Simulation summary

| formula | symmetry | case | method | remark | result |
|---|---|---|---|---|---|
| Nb2TiSe6 | - | Cl substituting for Se (next to 1 Nb and 2 Ti) in a sheet, 1 in 18 | DFT-PBEsol | - | near-Fermi-level density of states (DOS, window half-width ≈ 0.4 eV) 0.431 states/eV per atom |
| Zn$_{2}$SrRb$_{2}$Se$_{2}$S$_{2}$ | Cm, #8 | - | HLE16 | doubtful | orientationally averaged effective hole mass (harmonic average) 1.398 m₀ |
| Ca$_{3}$SrGe$_{2}$ | Pmc2$_{1}$, #26 | - | r2SCAN+D3(BJ)-ATM | - | electron band mass 0.25 m₀ |
| Ga$_{12}$Ni$_{3}$Fe | Amm2, #38 | - | DFT (LDA) | doubtful: it includes the strain energy of another functional's geometry | enthalpy of formation -0.3 eV/atom |
| Ta3Ru4Al | P4/mmm | (110) surface, 8.6 Å film | hybrid DFT (HSE06) | - | E$_{vac}$ − E$_{F}$ 4.7 eV |
| InGa2B2As5 | R3m | Al substituting for B (site 2 of 2), 1 in 8 | DFT (LDA) | - | calculated energy separation between the highest filled and lowest empty states 0.000 eV |
| Al$_{4}$NiPtRu$_{2}$ | R$\bar{3}$m, #166 | - | hybrid DFT (HSE06) | - | near-Fermi-level density of states (DOS, window half-width ≈ 0.4 eV) 0.262 states/eV per atom |
| rock-salt cerium monoxide (001) surface | - | film thickness 14.8 Å | DFT-PBEsol | - | surface formation energy 1.3 J/m² |